Simulation summary

Crystal & Symmetry & Case & Method & Result \\
\hline
Au$_{7}$AgIn$_{2}$Sn$_{2}$ & #12 & - & DFT (PBEsol) & a 5.553 angstrom; unit-cell edge length b 5.553 angstrom; cell length c 17.23 angstrom \\
ordered PtSe$_{1.6}$Te$_{0.4}$ & #164 & Br$_\text{Se}$ (site 3 of 4), 1 in 24 & r2SCAN+D3(BJ) & a 3.797 angstrom; cell length c 26.17 angstrom; doped-site bond distance d$_{avg}$, averaged over the 3 nearest neighbours 2.733 angstrom; lattice volume change on a per-atom basis 1.164 % \\
Fe$_{6}$CoPt & #139 & - & DFT (PBEsol) & a 5.756 angstrom; cell length c 5.725 angstrom \\
GaBPSb & #8 & Sn$_\text{Sb}$ (site 3 of 3), 1 in 6 & DFT (r2SCAN) & a 19.60 angstrom; unit-cell edge length b 3.711 angstrom; cell length c 6.631 angstrom; doped-site bond distance d$_{avg}$, averaged over the 3 nearest neighbours 2.292 angstrom; lattice volume change on a per-atom basis -0.469 % \\
Hf3SnSe8 & P2/m & - & HSE06+D3 & a 6.379 angstrom; unit-cell edge length b 7.537 angstrom; cell length c 6.512 angstrom; mass per unit volume 6.821 g/cc; nearest-neighbor distance averaged over all atoms 2.668 angstrom; lattice angle β of the conventional cell 90.00 ° \\
Rb$_{2}$CN$_{2}$ & #12 & B$_\text{C}$, 1 in 7 & hybrid DFT (HSE06) & a 6.115 angstrom; unit-cell edge length b 6.032 angstrom; cell length c 6.092 angstrom; doped-site bond distance d$_{avg}$, averaged over the 2 nearest neighbours 1.333 angstrom; lattice volume change on a per-atom basis 0.760 % \\
GaAl5As4Sb2 & P3m1 & Zn substituting for Al (site 2 of 5), 1 in 20 & DFT (r2SCAN) & a 4.107 angstrom; cell length c 20.47 angstrom; doped-site bond distance d$_{avg}$, averaged over the 4 nearest neighbours 2.480 angstrom; lattice volume change on a per-atom basis -0.299 % \\
NiVO$_{4}$ & #74 & Ti$_\text{V}$, 1 in 6 & DFT (r2SCAN) & a 5.707 angstrom; unit-cell edge length b 6.152 angstrom; cell length c 6.604 angstrom; doped-site bond distance d$_{avg}$, averaged over the 6 nearest neighbours 1.963 angstrom; lattice volume change on a per-atom basis -1.054 % \\